Calculated properties

At the vdW-DF level, the (1 0 0) surface of orthorhombic CsAlH2 (space group Cmcm, orthorhombic) (5.9 Å thick layer) shows a conduction band minimum below the vacuum level of 0.57 eV. According to HISS, the (1 1 0) surface of orthorhombic ZrAgAl (space group Cmcm, orthorhombic) (9.1 Å thick layer) has a calculated E_g of 0.00 eV. At the rev-vdW-DF2 level, the (0 0 1) surface of cubic LuB12 (space group Fm-3m, cubic) (11.1 Å thick layer) (remark: doubtful: it includes the strain energy of another functional's geometry) shows a surface energy σ of 4.09 J/m^2. At the DFT-PBEsol level, the (1 0 1) surface of tetragonal Sc5AuCu4 (space group P4/mmm, tetragonal) (12.7 Å thick layer) shows a surface energy σ of 1.68 J/m^2. At the DFT-r2SCAN level, a (001) surface slab of PtCu2 (~11 Å thick, outermost Cu replaced by Fe) shows a magnetization M of 0.64 μB per atom. According to DFT-PBEsol, the (11-20) surface of SrPtTeO6 (space group P312) (5.2 Å film) has a surface energy σ of 1.30 J/m^2. According to PET-OMat-S (machine-learned potential), the point defect Se(Te) (site 1 of 2) in rhombohedral Y8GeAs3Te4 (space group R-3m, rhombohedral) (1 of 8 replaced) has a substitutional energy of -0.63 eV. According to HSE03, hexagonal Y5Si3 (space group P63/mcm, hexagonal) has a N(E) within ~0.4 eV of E_F of 0.487 states/eV per atom. According to DFT-r2SCAN, orthorhombic MgHf2O5 (space group Cmcm, orthorhombic) has a V/N of 13.1 Å³ per atom. At the PET-MAD-S 1.6 (machine-learned potential) level, the (11-20) surface of trigonal CaAlSiH (space group P3m1, trigonal) (8.2 Å thick layer) shows a surface energy σ of 1.02 J/m^2. According to PET-OMat-S (machine-learned potential), a neutral Ca vacancy (7-fold site) in Ca5InSi2 (space group Fmmm) (32-atom cell, from the pure elements) has an energy of formation of 2.18 eV. According to r2SCAN+rVV10, a sheet of GeBiSbTe4 (space group Pm) (1 layer) (remark: doubtful) has a conduction band minimum below the vacuum level of 4.73 eV. At the DFT-PBEsol level, the point defect Fe(Ni) in hcp Ni (1 of 36 replaced) shows a N(E) within ~0.4 eV of E_F of 1.523 states/eV per atom, a degree of spin polarisation around E_F of -69.88 %, a total spin moment m_s of the cell of 25.41 Bohr magnetons and a maximum site-projected spin moment of 2.772 Bohr magnetons. According to BLYP, monoclinic In3Au6BiSb2 (space group Cm, monoclinic) has a calculated E_g of 0.00 eV. According to TPSS, Ag6SnBi (space group P4/mmm) has a calculated E_g of 0.00 eV. According to MS-B86bl, W substituting for Si in hexagonal diamond Si (space group P63/mmc) (1 in 36) (remark: doubtful: it includes the strain energy of another functional's geometry) has a substitutional energy of 4.33 eV. According to DFT-r2SCAN, monoclinic Co3SiGe (space group Cm, monoclinic) has a N(E) within ~0.4 eV of E_F of 0.443 states/eV per atom and a mixing energy relative to Co3Si2 and Co3Ge2 in the P-3m1 structure of 16.18 meV atom⁻¹. At the r2SCAN+rVV10+SOC level, orthorhombic UWC2 (space group Pnma, orthorhombic) shows a N(E) within ~0.4 eV of E_F of 0.908 states/eV per atom. At the DFT-PBEsol level, the point defect Yb(Cd) (q = 0) in cubic YbCu4Cd (space group F-43m, cubic) (24-atom cell, chemical potentials of the pure elements) shows an energy of formation of 0.27 eV. According to HSE12, triclinic CsGeTaS5 (space group P-1, triclinic) has a calculated minimum direct energy gap of 2.177 eV. According to DFT-r2SCAN, the (101) surface of Ti5GeSb2 (space group I4/mcm) (9.2 Å film) has a N(E) within ~0.2 eV of E_F of 1.036 states/eV per atom. According to DFT (LDA), a 2D slab of monoclinic ZrTi2Sn2S10 (space group C2/m, monoclinic) (2 layers thick) has a calculated E_g of 0.36 eV. At the DFT-PBEsol level, a (110) surface slab of MgTaPt2 (~12 Å thick, outermost Mg replaced by Zn) shows an avg. NN distance r_NN of 2.744 angstrom, a thickness between the outermost atoms of 10.27 angstrom and a distance from a substituted site to the nearest host atom in the film of 2.828 angstrom. At the DFT-r2SCAN level, the (1 0 0) surface of tetragonal HoMn2Si2 (space group I4/mmm, tetragonal) (3.8 Å thick layer) (remark: doubtful: the cell isn't fully relaxed) shows a work function φ of 4.02 eV.